Within r2SCAN+rVV10, the reaction Si-O + H2O → Si-OH + H-O of one molecule with one Si-O bond in a-Si4O5N2 (at one 1.67 Å bond picked for a low product, with the attacked Si bonded to 3 O and 1 N, and the leaving O to 2 Si at an angle of 91° to the bond) (remark: not checked against measurements; a learned potential made the glass) is found to have an energy of the pre-reaction complex relative to the gas-phase molecule and the bare glass of -0.70 eV.
The reaction Ge-S + H2O → Ge-OH + H-S of one molecule with one Ge-S bond in amorphous GeS2 (at one 2.23 Å bond picked as typical, with the attacked Ge bonded to 4 S, and the leaving S to 2 Ge at an angle of 109° to the bond) was studied in PBE0-D3(BJ) on r2SCAN+rVV10 geometries (remark: not checked against measurements; a learned potential made the glass; other bonds change too), where its energy of the pre-reaction complex relative to the gas-phase molecule and the bare glass equals -0.25 eV.
Within r2SCAN on r2SCAN+rVV10 geometries, the reaction Si-C + HF → Si-F + H-C of one molecule with one Si-C bond in hydrogenated amorphous silicon carbonitride (SiCN:H) with 39% H (modelled as Si36N22C28H54) (at one 1.89 Å bond picked for a low product, with the attacked Si bonded to 1 H, 1 N and 2 C, and the leaving C to 1 H and 3 Si at angles of 90°, 110° and 146° to the bond) (remark: not checked against measurements; the glass is a bond-switching model) is found to have an energy of the pre-reaction complex relative to the gas-phase molecule and the bare glass of -0.26 eV.
Within rev-vdW-DF2 on r2SCAN+rVV10 geometries, the reaction Si-CH3 + NH3 → Si-NH2 + CH4 of one molecule with one Si-CH3 bond in porous low-k organosilicate glass (SiCOH) with two methyl groups per three Si atoms (simulated as Si27C18O45H54) (at one 1.84 Å bond picked for a low transition state, with the attacked Si bonded to 3 O and 1 C, and the leaving C to 3 H and 1 Si at angles of 109°, 112° and 112° to the bond) (remark: not checked against measurements; the glass is a bond-switching model) is found to have an energy of the pre-reaction complex relative to the gas-phase molecule and the bare glass of -0.24 eV.
The reaction Si-C + HF → Si-F + H-C of one molecule with one Si-C bond in hybrid organosilica glass (SiCOH) with CH2 substituted for one in four bridging oxygens (simulation cell Si32C16O48H32) (at one 1.85 Å bond picked for a low transition state, with the attacked Si bonded to 2 O and 2 C, and the leaving C to 2 H and 2 Si at angles of 107°, 108° and 120° to the bond) was studied in r2SCAN on r2SCAN+rVV10 geometries (remark: not checked against measurements; the glass is a bond-switching model), where its energy of the pre-reaction complex relative to the gas-phase molecule and the bare glass equals -0.41 eV.
Within r2SCAN on r2SCAN+rVV10 geometries, the reaction Si-O + H2O → Si-OH + H-O of one molecule with one Si-O bond in amorphous Zn2SiO4 (at one 1.65 Å bond picked as typical, with the attacked Si bonded to 4 O, and the leaving O to 1 Si and 2 Zn at angles of 117° and 134° to the bond) (remark: not checked against measurements; a learned potential made the glass; other bonds change too; the search is unsure in glasses with a metal) is found to have an energy of the pre-reaction complex relative to the gas-phase molecule and the bare glass of -0.39 eV.
Within PBE0-D3(BJ) on r2SCAN+rVV10 geometries, the reaction Si-O + H2O → Si-OH + H-O of one molecule with one Si-O bond in a-CaMgSi2O6 (at one 1.91 Å bond picked for a low product, with the attacked Si bonded to 5 O, and the leaving O to 2 Si and 1 Mg at angles of 93° and 138° to the bond) (remark: not checked against measurements; a learned potential made the glass; other bonds change too; the search is unsure in glasses with a metal) is found to have an energy of the pre-reaction complex relative to the gas-phase molecule and the bare glass of -0.60 eV.
Within PBE0-D3(BJ) on r2SCAN+rVV10 geometries, the reaction P-O + HCl → P-Cl + H-O of one molecule with one P-O bond in amorphous phosphosilicate with a 1:8 phosphorus-to-silicon atom ratio (represented by Si32P4O74) (at one 1.57 Å bond picked as typical, with the attacked P bonded to 4 O, and the leaving O to 1 P and 1 Si at an angle of 134° to the bond) (remark: not checked against measurements; the glass is a bond-switching model) is found to have an energy of the pre-reaction complex relative to the gas-phase molecule and the bare glass of -0.41 eV.
The reaction Al-O + NH3 → Al-NH2 + H-O of one molecule with one Al-O bond in a-HfAl2O5 (at one 1.82 Å bond picked as typical, with the attacked Al bonded to 5 O, and the leaving O to 3 Al at angles of 98° and 132° to the bond) was studied in r2SCAN on r2SCAN+rVV10 geometries (remark: not checked against measurements; a learned potential made the glass; other bonds change too; the search is unsure in glasses with a metal), where its energy of the pre-reaction complex relative to the gas-phase molecule and the bare glass equals 1.64 eV.
Within rev-vdW-DF2 on r2SCAN+rVV10 geometries, the reaction Si-O + NH3 → Si-NH2 + H-O of one molecule with one Si-O bond in a-SiO2 (at one 1.63 Å bond picked for a low transition state, with the attacked Si bonded to 4 O, and the leaving O to 2 Si at an angle of 143° to the bond) (remark: not checked against measurements; a learned potential made the glass; other bonds change too) is found to have an energy of the pre-reaction complex relative to the gas-phase molecule and the bare glass of -0.60 eV.
Within PBE0-D3(BJ) on r2SCAN+rVV10 geometries, the reaction P-O + NH3 → P-NH2 + H-O of one molecule with one P-O bond in BPSG with an atomic ratio B:P:Si = 3:2:14 (modeled as Si28B6P4O75) (at one 1.56 Å bond picked for a low transition state, with the attacked P bonded to 4 O, and the leaving O to 1 B and 1 P at an angle of 110° to the bond) (remark: not checked against measurements; the glass is a bond-switching model; other bonds change too; includes a lasting rearrangement of the glass) is found to have an energy of the pre-reaction complex relative to the gas-phase molecule and the bare glass of -0.35 eV.
The reaction Si-H + H2S → Si-SH + H2 of one molecule with one Si-H bond in a-SiN:H with 20 at.% H (Si44N62H26 model) (at one 1.47 Å bond picked as typical, with the attacked Si bonded to 1 H and 3 N, and the leaving H to 1 Si) was studied in r2SCAN on r2SCAN+rVV10 geometries (remark: not checked against measurements; the glass is a bond-switching model), where its energy of the pre-reaction complex relative to the gas-phase molecule and the bare glass equals 0.72 eV.
The reaction Si-C + H2O → Si-OH + H-C of one molecule with one Si-C bond in amorphous SiOCN containing 11 atomic percent hydrogen (modeled as Si40O40N18C10H14) (at one 1.98 Å bond picked for a low transition state and for a low product, with the attacked Si bonded to 2 O, 1 N and 1 C, and the leaving C to 2 H and 2 Si at angles of 97°, 109° and 140° to the bond) was studied in r2SCAN+rVV10 (remark: not checked against measurements; the glass is a bond-switching model), where its energy of the pre-reaction complex relative to the gas-phase molecule and the bare glass equals -0.67 eV.
The reaction Si-H + H2O → Si-OH + H2 of one molecule with one Si-H bond in hydrogenated amorphous silicon carbide (SiC:H) with 42% H (modelled as Si40C44H60) (at one 1.49 Å bond picked for a low transition state, with the attacked Si bonded to H at 1.49, C at 1.85, C at 1.93 and C at 1.97 Å, and the leaving H to 1 Si) was studied in r2SCAN on r2SCAN+rVV10 geometries (remark: not checked against measurements; the glass is a bond-switching model), where its energy of the pre-reaction complex relative to the gas-phase molecule and the bare glass equals -0.07 eV.
Within rev-vdW-DF2 on r2SCAN+rVV10 geometries, the reaction Si-O + HCl → Si-Cl + H-O of one molecule with one Si-O bond in fluorosilicate glass (SiOF) with 7% F (modelled as Si36F8O68) (at one 1.62 Å bond picked for a low transition state, with the attacked Si bonded to 4 O, and the leaving O to 2 Si at an angle of 131° to the bond) (remark: not checked against measurements; the glass is a bond-switching model) is found to have an energy of the pre-reaction complex relative to the gas-phase molecule and the bare glass of -0.29 eV.
The reaction Si-O + HF → Si-F + H-O of one molecule with one Si-O bond in organosilicate glass (SiCOH) with one methyl group to each Si (modelled as Si22C22O33H66) (at one 1.63 Å bond picked for a low transition state, with the attacked Si bonded to 3 O and 1 C, and the leaving O to 2 Si at an angle of 132° to the bond) was studied in r2SCAN on r2SCAN+rVV10 geometries (remark: not checked against measurements; the glass is a bond-switching model), where its energy of the pre-reaction complex relative to the gas-phase molecule and the bare glass equals -0.44 eV.
Within rev-vdW-DF2 on r2SCAN+rVV10 geometries, the reaction Hf-O + H2 → Hf-H + H-O of one molecule with one Hf-O bond in a-HfSiO4 (at one 2.07 Å bond picked as typical, with the attacked Hf bonded to 6 O, and the leaving O to 1 Si and 2 Hf at angles of 100° and 141° to the bond) (remark: not checked against measurements; a learned potential made the glass; the search is unsure in glasses with a metal) is found to have an energy of the pre-reaction complex relative to the gas-phase molecule and the bare glass of 0.24 eV.
Within r2SCAN+rVV10, the reaction B-C + H2 → B-H + H-C of one molecule with one B-C bond in amorphous SiBCN with 8% H (modelled as Si28B24N54C8H10) (at one 1.61 Å bond picked as typical, with the attacked B bonded to 2 N and 1 C, and the leaving C to 1 B and 3 Si at angles of 102°, 110° and 132° to the bond) (remark: not checked against measurements; the glass is a bond-switching model; this glass's gap and easiest reactions may be those of defects) is found to have an energy of the pre-reaction complex relative to the gas-phase molecule and the bare glass of -0.16 eV.
The reaction Si-O + H2 → Si-H + H-O of one molecule with one Si-O bond in a-Si2N2O (at one 1.68 Å bond picked for a low product, with the attacked Si bonded to 3 O and 1 N, and the leaving O to 2 Si at an angle of 89° to the bond) was studied in PBE0-D3(BJ) on r2SCAN+rVV10 geometries (remark: not checked against measurements; a learned potential made the glass), where its energy of the pre-reaction complex relative to the gas-phase molecule and the bare glass equals 0.22 eV.
The reaction C=C + HF → C(F)-CH of one molecule with one C=C bond in hydrogen-containing amorphous carbon (36 at.% H, cell formula C96H54) (at one 1.34 Å bond picked as typical, with the attacked C bonded to 3 C, and the double bond's other C to 1 H and 2 C at angles of 118° and 118° to the bond) was studied in rev-vdW-DF2 on r2SCAN+rVV10 geometries (remark: not checked against measurements; the glass is a bond-switching model), where its energy of the pre-reaction complex relative to the gas-phase molecule and the bare glass equals 1.11 eV.
The reaction La-O + H2O → La-OH + H-O of one molecule with one La-O bond in a-La2Si2O7 (at one 2.51 Å bond picked as typical, with the attacked La bonded to 7 O, and the leaving O to 1 Si and 2 La at angles of 97° and 136° to the bond) was studied in r2SCAN+rVV10 (remark: not checked against measurements; a learned potential made the glass; other bonds change too; the search is unsure in glasses with a metal), where its energy of the pre-reaction complex relative to the gas-phase molecule and the bare glass equals -0.31 eV.
The reaction Zn-O + H2O → Zn-OH + H-O of one molecule with one Zn-O bond in a-InGaZnO4 (at one 2.05 Å bond picked for a low transition state, with the attacked Zn bonded to 4 O, and the leaving O to 2 Ga and 2 Zn at angles of 99°, 113° and 126° to the bond) was studied in rev-vdW-DF2 on r2SCAN+rVV10 geometries (remark: not checked against measurements; a learned potential made the glass; other bonds change too; the search is unsure in glasses with a metal), where its energy of the pre-reaction complex relative to the gas-phase molecule and the bare glass equals -0.98 eV.
Within r2SCAN on r2SCAN+rVV10 geometries, the reaction Ta-O + HF → Ta-F + H-O of one molecule with one Ta-O bond in a-Ta2O5 (at one 1.84 Å bond picked as typical, with the attacked Ta bonded to 6 O, and the leaving O to 2 Ta at an angle of 145° to the bond) (remark: not checked against measurements; a learned potential made the glass; the search is unsure in glasses with a metal) is found to have an energy of the pre-reaction complex relative to the gas-phase molecule and the bare glass of 0.06 eV.
Within rev-vdW-DF2 on r2SCAN+rVV10 geometries, the reaction Si-CH3 + NH3 → Si-NH2 + CH4 of one molecule with one Si-CH3 bond in organosilicate glass (SiCOH) with one methyl group to three Si (modelled as Si30C10O55H30) (at one 1.84 Å bond picked for a low transition state, with the attacked Si bonded to 3 O and 1 C, and the leaving C to 3 H and 1 Si at angles of 107°, 113° and 114° to the bond) (remark: not checked against measurements; the glass is a bond-switching model) is found to have an energy of the pre-reaction complex relative to the gas-phase molecule and the bare glass of -0.04 eV.
The reaction Si-H + H2O → Si-OH + H2 of one molecule with one Si-H bond in amorphous hydrogenated silicon with 10 at.% hydrogen content (simulated as H12Si108) (at one 1.5 Å bond picked for a low transition state, with the attacked Si bonded to H at 1.50, Si at 2.32, Si at 2.37 and Si at 2.38 Å, and the leaving H to 1 Si) was studied in PBE0-D3(BJ) on r2SCAN+rVV10 geometries (remark: not checked against measurements; a learned potential made the glass; other bonds change too; some cells of the glass have a lower form), where its energy of the pre-reaction complex relative to the gas-phase molecule and the bare glass equals -0.62 eV.
Within PBE0-D3(BJ) on r2SCAN+rVV10 geometries, the reaction Si-H + HF → Si-F + H2 of one molecule with one Si-H bond in non-crystalline SiCN hydrogenated to 21 at.% H (cell formula Si46N32C26H28) (at one 1.49 Å bond picked as typical, with the attacked Si bonded to H at 1.49, N at 1.81, C at 1.94 and C at 2.13 Å, and the leaving H to 1 Si) (remark: not checked against measurements; the glass is a bond-switching model; this glass's gap and easiest reactions may be those of defects) is found to have an energy of the pre-reaction complex relative to the gas-phase molecule and the bare glass of -0.95 eV.
The reaction B-N + H2 → B-H + H-N of one molecule with one B-N bond in amorphous sp² network of BN (at one 1.46 Å bond picked as typical, with the attacked B bonded to 3 N, and the leaving N to 3 B at angles of 119° and 129° to the bond) was studied in r2SCAN on r2SCAN+rVV10 geometries (remark: not checked against measurements; the glass is a bond-switching model), where its energy of the pre-reaction complex relative to the gas-phase molecule and the bare glass equals -0.05 eV.
The reaction Si-C + HF → Si-F + H-C of one molecule with one Si-C bond in amorphous silicon oxycarbide with 9% C and no H (modelled as Si42C10O64) (at one 1.97 Å bond picked for a low transition state, with the attacked Si bonded to 2 O and 2 C, and the leaving C to 4 Si at angles of 84°, 104° and 129° to the bond) was studied in rev-vdW-DF2 on r2SCAN+rVV10 geometries (remark: not checked against measurements; the glass is a bond-switching model), where its energy of the pre-reaction complex relative to the gas-phase molecule and the bare glass equals -0.49 eV.